Computed values

formula, system, functional, remark, "lg θ_eq for molecular adsorption at 250 °C, with no reactions considered"
amorphous SiO2 with 4.1 OH per nm², "HfCl4 adsorbed on a full inhibitor layer of (3-aminopropyl)triethoxysilane (bound by APTES + H* → SiC7H18NO2* + C2H6O; 1.4 per nm²), less one molecule per cell,, 1.45 nm² cell, gas at 10 Pa", transition-state theory on HSE06-D3(BJ)//r2SCAN+rVV10, not checked against measurements; one patch of a glass that a learned potential made; the slab has a lower form; with estimated vibrations, 0.0
a-HfO₂ with an OH site density of 6.7 sites/nm², "H2 adsorbed on a full inhibitor layer of acetic acid (bound by AcOH + OH* → C2H3O2* + H2O; 6.7 per nm²), lateral cell area 1.19 nm², under 10 Pa of gas", transition-state theory on r2SCAN+rVV10, this method missed its lab check on layers' densities and losses; one patch of a glass that a learned potential made, -7.3